Calculated properties

tetragonal ZrOS (space group P4/nmm, #129), biaxial ε∥ = -0.75%, (001) plane / PET-OMat-S (machine-learned potential) / energy difference ΔE with respect to the unstrained lattice 1.362 meV per atom / average in-plane stress (tensile positive) -2.114 GPa